First-principles data

a learned potential, on slabs that it relaxed and DFT didn't predicts that Bi₂Sr₃O in #63 has an average surface energy of the equilibrium crystal shape from slabs relaxed with a machine-learned potential rather than DFT of 0.61 J/m2, a fractional contribution of the dominant facet family to the Wulff surface area, using MLFF-relaxed rather than DFT-relaxed slabs of 22 %, a flatness of the equilibrium crystal shape from slabs relaxed with a machine-learning potential rather than DFT of 1.208, a Wulff shape elongation (MLIP-relaxed slabs, no DFT relaxation) of 1.02 and an ECS sphericity from MLFF-relaxed slabs without DFT relaxation of 0.95. HSE gives AgLiCl₄ in #15 a calculated direct gap Eg^dir of 1.81 eV.